DFT results

crystal; system; theory; remark; ΔE vs. polar Pca21 film [meV per formula unit]
non-polar orthorhombic (Pbcn) HfO2; clamped to the polar phase's (011) plane at +2% biaxial strain, in its own lowest orientation; LDA; not checked against measurements; 141.5